DFT results

1. rutile MgF₂, iron dopant on a magnesium site: DD-RSH-CAM (remark: this method missed its lab check on levels) 0–0 transition energy for hole capture starting from charge state 0 7.99 eV, dFC (hole capture, initial charge state 0) 2.04 eV, mean phonon energy ħω for hole capture at q = 0 61 meV, Huang–Rhys factor (lower bound) for hole capture in the 0 charge state 33.1, classical hole capture barrier from the configuration coordinate diagram (initial charge 0) 4.35 eV, emission peak energy for radiative hole capture in charge state 0 5.95 eV
2. InGaZnO₄ (amorphous, low density, 5.24 g/cm³), In atom (neighbours O at 2.05, 2.08, 2.11, 2.24 and 2.26 Å; nearest metal In at 2.99 Å; 4.43 Å from the defect) at an O vacancy holding one H (charge 0; as H on metal; the missing O was bonded to 2 In and 2 Zn; nearest metals In at 1.8 Å, In at 2.2 Å, Zn at 2.3 Å, Zn at 2.5 Å and Ga at 4.0 Å): LAK on r2SCAN geometries (remark: a learned potential made the glass; this form is never the stable one in HSE06) local s spin magnetization inside the PAW sphere 0.002 electrons, p-electron spin moment of the atom within its PAW sphere 0.002 electrons, d-projected spin population within the atomic PAW sphere 0.001 electrons
3. the gas-phase reaction Co(Me-amd)3 + H2O → Co(OH)(Me-amd)2 + HMe-amd, Me-amd: N,N'-dimethylacetamidinato: PBE0-D3(BJ) (remark: not checked against measurements; the saddle lies below the separated products; the products need a change of spin; the barrier from the reactants' complex may be much higher) enthalpy of activation at 298 K (one step, relative to separated reactants) 41.7 kJ/mol, ΔS‡ (298 K, 1 bar), one step, relative to separated reactants -171 J/(mol K)
4. amorphous Al2O3 with 7.2 OH per nm², reaction MoCl5 → MoCl4* + Cl* at a full inhibitor layer of aniline (bound by aniline + OH* → C6H6N* + H2O; 4.5 per nm²), 1.11 nm² cell, gas at 10 Pa: transition-state theory on optB88-vdW//r2SCAN+rVV10 (remark: not checked against measurements; a structure isn't fully relaxed; from a constrained structure, not a true saddle; one patch of a glass that a learned potential made; the final products' energy is unknown; the slab has a lower form; with estimated vibrations) lg(r_net / s⁻¹) per site, competing pathways excluded, T = 250 °C -34.3, lg(r_net / s⁻¹) per site, competing pathways excluded, T = 400 °C -27.2, lg(r_net / s⁻¹) per site, competing pathways excluded, T = 550 °C -22.7
5. VSi₂ (P6₂22), vanadium-on-silicon antisite: RPBE + dilute-defect thermodynamics (remark: not checked against measurements) Arrhenius formation energy at 300 °C at exact stoichiometry 1.91 eV, effective defect formation energy E_f,eff from the local Arrhenius slope of concentration at 300 °C, off-stoichiometric with 0.2 at.% excess Si 4.79 eV, effective defect formation energy E_f,eff from the local Arrhenius slope of concentration at 300 °C, off-stoichiometric with 0.2 at.% excess V 0.00 eV
6. pristine α-MoO₃(010), ligand transfer O* + BBr3 → O-BBr2* + Br*, which hands Br to a top Mo atom (originally bonded to 6 O), periodic surface cell, 1.29 nm² in area: rev-vdW-DF2//r2SCAN+rVV10 (remark: not checked against measurements; the slab may be too thin) ΔE_rxn (separated reactants → product) 0.02 eV
7. W (110), bare, HfCl4 adsorbed on a full inhibitor layer of butyl(dimethylamino)dimethylsilane (bound by SiMe2(nBu)(NMe2) → SiC8H20N* + ½ H2; 2.0 per nm²), less one molecule per cell,, 1.48 nm² of surface per supercell: transition-state theory on rev-vdW-DF2//r2SCAN+rVV10 (remark: not checked against measurements; it binds more strongly between the inhibitors; with estimated vibrations) Ea(molecular desorption, 250 °C) in the Arrhenius rate law 0.39 eV, log10(k_des/s⁻¹) for molecular desorption at 150 °C 11.7, log10(k_des/s⁻¹) for molecular desorption at 250 °C 12.7
8. a (110) superlattice of rutile TiO2 and SnO2, 1 and 1 cation planes in turn, stress-free, space group Pm, the ideal rutile cell's axes a ≤ b: LDA (remark: the same calculation in PBEsol on the r2SCAN+rVV10 structure missed its lab check) high-frequency dielectric constant along a 5.16, ε∞ (E ∥ b) 5.16, optical dielectric constant along the c axis 6.26
9. Ti in place of one Si atom 4.6 Å below the Si/Ti-terminated C54-TiSi2(131) surface, lattice parameters a < b < c: BEEF-vdW on rescaled rev-vdW-DF2 geometries (remark: the same calculation in rev-vdW-DF2 missed its lab check on pure metals) Ti_Si defect formation energy with chemical potentials from solid Ti and solid Si 0.85 eV
10. ZrO₂:Yb (18.8 cat%) in the monoclinic P21/c phase with compensating V_O on 4.69% of sites, stress-free, Zr₂₆Yb₆O₆₁ SQS supercell, one configuration: PBEsol (remark: not checked against measurements; the polar phase is strongly distorted; the monoclinic phase is strongly distorted) energy difference from the polar Pca2_1 phase, E − E(Pca2_1) -24.5 meV per formula unit
11. the gas-phase reaction cyclo[C(CH3)CH2CH2CH2CH] → cyclo[C(CH3)CHCH2CH2CH] + H: ωB97M-V//PBE0-D3(BJ) (remark: not checked against measurements) enthalpy of reaction at 298 K 354.3 kJ/mol
12. interstitial O in amorphous In-Ga-Zn-O with an In:Ga:Zn atomic ratio of 1:4:1, at a site where it rests at charge 0 as a peroxide ion, with O bonded to Ga at 1.89 Å, In at 2.11 Å, and O bonded to Ga at 1.94 Å, Zn at 2.10 Å: r2SCAN (remark: a learned potential made the glass; not checked against measurements, and a related check on crystals missed; one site in one model) ε(-2/0) − Ev 0.66 eV